{"compound": "cubic FeCl3", "space_group": "No. 204", "method": "r²SCAN+U+rVV10", "maximum local magnetic moment [μB]": 3.99, "μ_0M_s [T]": 0.00, "min(E_non-FM) − EFM [meV per magnetic atom]": -157.9, "measured": "FeCl3 (R-3): ordered moment = 4.3 μB (for Fe, 4.2 K)"}
{"compound": "CsCoF4", "space_group": "P4/nmm", "method": "r²SCAN+U", "density [g/cm3]": 4.58, "E_compound − E_competing phases [meV per atom]": -40}
{"compound": "monoclinic CsBaTa2S6", "space_group": "No. 5", "method": "r2SCAN", "density [g/cm3]": 5.36, "E_compound − E_competing phases [meV per atom]": 11, "E_coh per atom [eV per atom]": 5.21}
{"compound": "cubic Rb2AgFeF6", "space_group": "No. 225", "method": "r²SCAN+U", "cell volume per atom [Å³/atom]": 16}
{"compound": "orthorhombic Cs2Pd3Te4", "space_group": "No. 69", "method": "r2SCAN", "E_f [eV per atom]": -0.8}
{"compound": "triclinic HgCr(BF4)2", "space_group": "No. 2", "method": "r²SCAN+rVV10", "E_f [eV per atom]": -2.7}
{"compound": "monoclinic Li(NH3)Cl", "space_group": "No. 4", "method": "r²SCAN+rVV10", "E_f [eV per atom]": -1.0, "measured": "Li(NH3)Cl (phase not stated): formation enthalpy = -121.1 kcal/mol, or -0.8752 eV/atom (single crystal)"}
{"compound": "orthorhombic K4Te2(CO3)", "space_group": "No. 59", "method": "r2SCAN", "net magnetization [μB/atom]": 0.0}
{"compound": "orthorhombic Tl2O2(CO3)", "space_group": "No. 42", "method": "HSE06", "computed direct gap Eg^dir [eV]": 1.09}
{"compound": "Mg2AuIn2", "space_group": "Cmmm", "method": "PBE", "net magnetization [μB/atom]": 0.0}
{"compound": "cubic Yb3Tl", "space_group": "No. 221", "method": "r2SCAN", "density [g/cm3]": 10.35, "E_coh per atom [eV per atom]": 2.32, "electronic density of states at the Fermi level N(EF) [per eV per atom]": 2.02}
{"compound": "trigonal SrSi3N4", "space_group": "No. 159", "method": "r2SCAN", "cell volume per atom [Å³/atom]": 12}